At the the study of a defect (r²SCAN+rVV10, against HSE06's band edges, with one trapped carrier's self-interaction removed) level, a Mg-on-Al substitution in trirutile-type Al2TeO6 shows a defect's formation energy in mid-gap, under the growth that favours it of 0.51 eV.
According to the study of a defect (r²SCAN, against HSE06's band edges, with one trapped carrier's self-interaction removed), a Li-on-Zn substitution in Zn3S2F2 (space group #119) has a defect's formation energy in mid-gap, under the growth that favours it of 0.57 eV.